- Ru(0001) (clean surface), intact adsorbed MeCHO, coverage 0.99 per nm²: r²SCAN on r²SCAN+rVV10 geometries (remark: at best metastable, as a reacted form is lower) work function (WF) of the surface with the adsorbed species 4.57 eV
- Mo(110)-(2×1) with 0.5 ML of O in threefold hollow sites, reacted RuO4 (split into O3Ru (on Mo) and O (on Mo)), coverage 0.89 per nm²: r²SCAN on r²SCAN+rVV10 geometries (remark: other products may be lower) work function (WF) of the surface with the adsorbed species 5.68 eV